Calculated properties

According to r²SCAN, substitutional In on the Sn site (In$_{\mathrm{Sn}}$) in orthorhombic KSn$_{2}$I$_{5}$ [#69] (1 in 8) has a substitution energy of 0.39 eV.